Calculated properties

## Bi$_2$FeO$_6$Sc in R3
DFT-HSE06 results
remark: not the ground state
calculated E$_g$: 3.3 eV